Computed values

Task: estimate the PBE+D3(BJ) result for ZrSnS2Se2 (P3m1).
Answer: formation energy -1.0 eV per atom